First-principles data

Task: estimate the r²SCAN result for RbPrB<sub>12</sub>O (Imm2) (NM calculation).
Answer: V/N 10.8 A^3/atom